{"formula": "decomposition of surface-bound CH2C(CH2)CHO to surface-bound CH2C(CH2)CO and hydrogen adatom on Ru(0001)", "xc": "optB88-vdW//rev-vdW-DF2", "remark": "not checked against measurements", "reaction energy relative to isolated adsorbed species, without coadsorbate interactions [eV]": -0.09}
{"formula": "decomposition of surface-bound SiH2 to surface-bound SiH and hydrogen adatom on Mo(321)", "xc": "rev-vdW-DF2", "remark": "not checked against measurements", "reaction energy relative to isolated adsorbed species, without coadsorbate interactions [eV]": -0.53}